DFT results

r²SCAN+rVV10 gives LaAgSb2 (P4/nmm, No. 129) an atomization energy per atom of 4.11 eV per atom.